Calculated properties

Crystal & Symmetry & Method & Result \\
\hline
magnesium fluoride (MgF$_2$) & I4$_1$/amd, No. 141 & r2SCAN meta-GGA & electron eff. mass (ab plane) 0.57 m0; electron mass parallel to the c-axis 0.56 m0 \\
RbSn & I4$_1$/acd, No. 142 & r²SCAN shifted to the HSE06 gap & index of refraction at 589 nm for light polarized perpendicular to the c-axis 4.25; refractive index for 589 nm light polarised parallel to the c-axis 4.30 \\